First-principles data

With r2SCAN+rVV10, we obtain for a free-standing (001) film of 8 cation layers cut from tetragonal (P42/nmc) ZrO2 (indexed on a 3.6 × 3.6 × 5.2 Å cell, in-plane lattice relaxed, with areas as cut, bare) (remark: not checked against measurements; the film left that phase as it relaxed, and what it became depends on the search) a spacing between cation layers 1 and 2 (counted from the surface, mean of both faces) of 2.482 Å, a spacing between cation layers 2 and 3 (counted from the surface, mean of both faces) of 2.748 Å, a spacing between cation layers 3 and 4 (counted from the surface, mean of both faces) of 2.467 Å and a spacing between cation layers 4 and 5 (counted from the surface, mean of both faces) of 2.737 Å.